crystal & space group & method & shortest distance from Zr to its first shell of neighbours [Å] & longest distance from Zr to its first shell of neighbours [Å] \\
\hline
monoclinic ordered Hf0.5Zr0.5O2 & No. 7 & r2SCAN meta-GGA & 2.034 & 2.264 \\
monoclinic HfZrTiS6 & No. 8 & r2SCAN+D3(BJ) & 2.532 & 2.582 \\